First-principles data

rev-vdW-DF2 run on reaction MoH(Cp)* → Mo(Cp)* + H* on Si-terminated Mo3Si(110) finished: TS Mo···H distance (bond cleavage) = 2.57 Å, magnitude of the imaginary vibrational wavenumber at the saddle point, slab kept rigid = 473 1/cm, net atomic Bader charges summed over the adsorbate in the transition state = 0.02 e, ZPVE correction to the forward barrier height = -0.06 eV
r2SCAN run on a-InGaZnO₄ (cooling rate 270 K/ps), H atom (neighbours In at 1.76 Å (which has 5 O); nearest O at 2.50 and 2.73 Å) at interstitial H (charge -1; as H on metal; nearest metals In at 1.8 Å, In at 2.8 Å, Zn at 3.1 Å, Ga at 3.1 Å and Zn at 3.3 Å) (remark: such values missed their lab check, which had only other elements; a learned potential made the glass; usually not the lowest form at this charge) finished: ²H quadrupole coupling constant C_Q = 0.055 MHz, electric field gradient asymmetry parameter = 0.04
r2SCAN run on amorphous oxide of In and Zn in the atomic ratio 1:1, O atom (bonded to 2 In and 2 Zn; 2.90 Å from the defect) at an O vacancy holding two H (charge 0; as two H on metals; the missing O was bonded to 4 In; nearest metals In at 2.1 Å, In at 2.2 Å, In at 2.2 Å, In at 2.3 Å and Zn at 3.5 Å) (remark: such values missed their lab check; a learned potential made the glass; the sign means little, as η is near 1) finished: C_Q (e²qQ/h) of ¹⁷O = 3.64 MHz, electric field gradient asymmetry parameter = 0.91
LAK on r2SCAN geometries run on In-Ga-Zn oxide (amorphous, 3:1:1 metal atomic ratio), O atom (neighbours Zn at 2.08 Å (which has 4 O), In at 2.12 Å (5 O), In at 2.16 Å (4 O), In at 2.19 Å (6 O); 2.91 Å from the defect) at an O vacancy (charge +1; the missing O was bonded to 3 In and 1 Ga; nearest metals Ga at 1.7 Å, In at 2.2 Å, In at 2.5 Å, In at 2.9 Å and In at 3.4 Å) (remark: not checked against measurements; a learned potential made the glass; this form is never the stable one in HSE06) finished: ¹⁷O isotropic hyperfine coupling constant = -42.4 MHz, smallest-magnitude ¹⁷O A-tensor principal component = -31.7 MHz, oxygen-17 principal hyperfine parameter A of intermediate magnitude = -32.0 MHz, largest-magnitude ¹⁷O A-tensor principal component = -63.4 MHz
r2SCAN-D4//ωB97X-D3(BJ) run on electron-impact dissociative attachment of BCl₃ gas forming BCl₂ and Cl⁻ (remark: not checked against measurements) finished: thermochemical onset at 0 K = 1.37 eV
RPBE on r2SCAN+rVV10 geometries run on Li/1T-ZrS₂ monolayer with one upper-face S monovacancy (one Li atom, no substrate) (remark: the same calculation in r2SCAN+rVV10 missed its lab check) finished: binding energy at the global-minimum site with respect to the free atom, positive if bound = 2.75 eV, energy at the penetration transition state, referenced to the free atom = -0.65 eV, ΔE_min (ref. adatom on pristine sheet) = 0.08 eV, ΔETS for passing through the sheet (ref. adatom on pristine sheet) = 2.18 eV
RPBE on rescaled rev-vdW-DF2 geometries run on Ga in place of one Cu atom 1.0 Å below the Al-terminated θ-CuAl2(001) surface (remark: the same calculation in rev-vdW-DF2 missed its lab check on pure metals) finished: substitutional impurity formation energy (μ_Ga set by gaseous GaH₃ minus 3/2 H₂, μ_Cu by bulk solid Cu) = -0.69 eV, segregation energy relative to the equivalent site 3.5 Å below the surface (negative if this site is favored) = -0.36 eV
detailed balance with unit sticking on RPBE//rev-vdW-DF2 run on iPr-dad adsorbed on Si-terminated NiSi2(111), iPr-dad: 1,4-diisopropyl-1,4-diazabutadiene (remark: the same calculation in rev-vdW-DF2 missed its lab check on binding energies) finished: log10 of the desorption rate constant in s⁻¹ at 200 °C = 10.7, log10 of the desorption rate constant in s⁻¹ at 300 °C = 12.1, log10 of the desorption rate constant in s⁻¹ at 400 °C = 13.1
rev-vdW-DF2 run on reaction TiI₄* + AlCl₂* → AlCl₂I* + TiI₃* on the Al-terminated Al₃Ti(110) surface finished: TS Ti···I distance (bond cleavage) = 3.02 Å, dTS(I-Al), forming bond = 2.95 Å, magnitude of the imaginary vibrational wavenumber at the saddle point, slab kept rigid = 20 1/cm, net atomic Bader charges summed over the adsorbate in the transition state = -1.99 e, ZPVE correction to the forward barrier height = -0.01 eV
PBE0-D3(BJ)//ωB97X-D3(BJ) run on gas-phase dissociation Sn(tBu)(NMe2)3 → Sn(NMe2)3 + tBu (remark: not checked against measurements) finished: 0 K bond dissociation energy = 2.01 eV
r2SCAN+rVV10 run on amorphous SiO₂ surface model (OH coverage = 4.1 nm⁻²), band of the Hf-N stretch of N bonded to two C and Hf (mixed with the rock of CH3 bonded to N; the higher in wavenumber of 2 such; one mode per cell) at the reacting site before the step O-H* + O-Hf(C5H5)(NMe2)2* → (O)2Hf(C5H5)(NMe2)* + HNMe2 (earlier: HfCp(NMe2)3 binds at O-H and loses NMe2 as HNMe2), A_cell = 1.5 nm² (remark: one small patch, and a learned potential made the glass) finished: mean length of the bonds involved in the stretch = 2.006 Å, Cartesian force constant of the bonded pair projected onto the bond axis = 19.8 eV/Å², fraction of the band's vibrational character from the assigned motion = 42 %
rev-vdW-DF2 run on surface reaction CHCCH_ads → CHC_ads + CH_ads over Rh(211) (remark: DFT didn't follow the whole path) finished: C–C distance at the transition state (breaking bond) = 1.87 Å, magnitude of the imaginary vibrational wavenumber at the saddle point, slab kept rigid = 163 1/cm, net atomic Bader charges summed over the adsorbate in the transition state = -0.66 e, ZPVE correction to the forward barrier height = -0.06 eV